Within r²SCAN+rVV10, melt-quenched amorphous 69.3SnO2-23.5Ga2O3-7.2In2O3 (mol%) (remark: a learned potential made the glass) is found to have a mass density of 6.187 g/cm^3, a modulus of elasticity of 127 GPa, a cation coordination number (mean) of 5.44, an average nearest-neighbor bond length of 2.025 Å and a formation energy per atom (E_form) of -1.83 eV/atom.

Within DFT-r2SCAN, melt-quenched amorphous Si61H39 (2.115 g/cc) (remark: a learned potential made the glass) is found to have a static relative permittivity εr of 11.9.

Within r²SCAN+rVV10, melt-quenched amorphous Si52N48 (2.875 g/cc) (remark: a learned potential made the glass) is found to have a modulus of elasticity of 225 GPa, an average nearest-neighbor bond length of 1.861 Å, a formation energy per atom (E_form) of -0.799 eV/atom and a pressure (−Tr(σ)/3) of -3.1 GPa.

Within DFT-r2SCAN, amorphous As37Sb13Se50 (remark: a learned potential made the glass) is found to have a static relative permittivity εr of 15.2.

melt-quenched amorphous As22Se61Te17 was studied in r²SCAN with HSE06's shift (remark: a learned potential made the glass; this method failed a lab check: Tauc gap, between like materials), where its computed E_Tauc equals 1.07 eV.

Within DFT-r2SCAN, amorphous Al64Zr36 oxynitride with 46% N (remark: a learned potential made the glass) is found to have a static relative permittivity εr of 15.8.

Within r²SCAN with HSE06's shift, melt-quenched amorphous Ge33Te40Se27 (remark: a learned potential made the glass) is found to have a refractive index at 1550 nm of 3.547.

melt-quenched amorphous 54.3ZnO-21.7SnO2-8.7Al2O3-15.2WO3 (mol%) was studied in DFT-r2SCAN (remark: a learned potential made the glass), where its static relative permittivity εr equals 12.9.